Calculated properties

With DFT (PBEsol), we obtain for NiAs-type scandium monotelluride (biaxially strained by +1% in the (0001) plane) an electronic density of states near the Fermi level (within about 0.4 eV) of 0.749 states/eV per atom.